compound	case	theory	remark	log10 of the reaction probability per collision (250 °C)
pristine Ru(0001)	reaction Mo(cht)(CO)3 → C10H7MoO3* + H* (by C-H scission; Mo(cht)(CO)3 = tricarbonyl(cycloheptatriene)molybdenum), 1.01 nm² cell, gas at 10 Pa	transition-state theory on rev-vdW-DF2//r2SCAN+rVV10	this method missed its lab check on sticking probabilities	0.0